Simulation summary

DFT-PBEsol predicts that Mo3PtB4 in Pmmm (+1.5% uniaxial strain along [100]) has an optical reflectance for 589 nm light of 58.57 %, a refractive index at a wavelength of 589 nm of 3.123 and a refractive index at a wavelength of 193 nm of 1.966. TASK predicts that SiSn in Pm-3m has an optical reflectance for 589 nm light of 90.49 %, a refractive index at a wavelength of 589 nm of 1.550, an imaginary refractive index (589 nm) of 7.660, a refractive index at a wavelength of 193 nm of 0.278 and an imaginary refractive index (193 nm) of 2.464. G0W0+BSE predicts that tetragonal Ga$_5$H$_9$ in I4mm (under an applied pressure of 2 GPa) has an optical reflectance for 589 nm light of 17.17 % and a refractive index at a wavelength of 589 nm of 2.415. DFT-r2SCAN gives hexagonal RuZrSi in P$\bar{6}$2m (+1.2% shear deformation between [1$\bar{1}$00] and [0001]) an optical reflectance for 589 nm light of 54.01 %, a refractive index at a wavelength of 589 nm of 4.285, an imaginary refractive index (589 nm) of 3.055, a refractive index at a wavelength of 193 nm of 1.772 and an imaginary refractive index (193 nm) of 1.797. LAK gives trigonal Si$_2$Se$_3$ in P$\bar{3}$1m an optical reflectance for 589 nm light of 30.78 %, a refractive index at a wavelength of 589 nm of 3.441, an imaginary refractive index (589 nm) of 0.404, a refractive index at a wavelength of 193 nm of 2.097 and an imaginary refractive index (193 nm) of 2.497. revTPSS predicts that rhombohedral IrMg$_3$O$_6$ in R$\bar{3}$ has an optical reflectance for 589 nm light of 31.04 %, a refractive index at a wavelength of 589 nm of 1.476, an imaginary refractive index (589 nm) of 1.559, a refractive index at a wavelength of 193 nm of 1.926 and an imaginary refractive index (193 nm) of 1.357. DFT-PBEsol predicts that GaAl2N2As in P3m1 has an optical reflectance for 589 nm light of 14.90 %, a refractive index at a wavelength of 589 nm of 2.161, an imaginary refractive index (589 nm) of 0.407, a refractive index at a wavelength of 193 nm of 2.152 and an imaginary refractive index (193 nm) of 2.091. DFT-PBEsol predicts that V2C in Pnma (remark: doubtful) has an optical reflectance for 589 nm light of 52.55 %, a refractive index at a wavelength of 589 nm of 3.774, an imaginary refractive index (589 nm) of 3.004 and an imaginary refractive index (193 nm) of 2.451. DFT (LDA) predicts that 3R-NbS2 in R3m (at 4 GPa) has an optical reflectance for 589 nm light of 29.37 %, a refractive index at a wavelength of 589 nm of 3.340, an imaginary refractive index (589 nm) of 0.286, a refractive index at a wavelength of 193 nm of 1.854 and an imaginary refractive index (193 nm) of 2.372. DFT-r2SCAN gives orthorhombic Sn$_2$Hf in Cmcm (+4.5% shear deformation between [001] and [010]) an optical reflectance for 589 nm light of 55.96 %, a refractive index at a wavelength of 589 nm of 3.938, an imaginary refractive index (589 nm) of 3.374, a refractive index at a wavelength of 193 nm of 1.048 and an imaginary refractive index (193 nm) of 2.806. DFT-HSE06 predicts that SnMgSe2 in Pmmn has an optical reflectance for 589 nm light of 38.04 %, a refractive index at a wavelength of 589 nm of 4.094, a refractive index at a wavelength of 193 nm of 1.745 and an imaginary refractive index (193 nm) of 1.791. DFT-r2SCAN predicts that Rb2CsYF6 in Fm-3m has an optical reflectance for 589 nm light of 3.177 %, a refractive index at a wavelength of 589 nm of 1.434, an imaginary refractive index (589 nm) of 0.000, a refractive index at a wavelength of 193 nm of 1.579 and an imaginary refractive index (193 nm) of 0.022.